r2SCAN+U+rVV10 run on MoMnBr6 (R-3, no. 148) finished: site magnetic moment (max.) = 4.50 μB, μ_0M_s = 0.38 T, spin polarization ratio at the Fermi energy (absolute value) = 100 %, lowest energy among non-FM spin configurations, referenced to FM = 12 meV per magnetic atom
r2SCAN+rVV10 run on AlMn5Te8 (P3m1, no. 156) finished: site magnetic moment (max.) = 4.37 μB, μ_0M_s = 0.00 T, lowest energy among non-FM spin configurations, referenced to FM = -141 meV per magnetic atom
r²SCAN run on PtU2Si3 (Pmm2, no. 25) finished: site magnetic moment (max.) = 2.38 μB, μ_0M_s = 0.00 T, spin polarization ratio at the Fermi energy (absolute value) = 0.0 %, lowest energy among non-FM spin configurations, referenced to FM = -8 meV per magnetic atom
PBE run on Ce3CuGa2Al3 (P-62m) finished: site magnetic moment (max.) = 0.50 μB, μ_0M_s = 0.00 T, spin polarization ratio at the Fermi energy (absolute value) = 0.0 %, lowest energy among non-FM spin configurations, referenced to FM = -3 meV per magnetic atom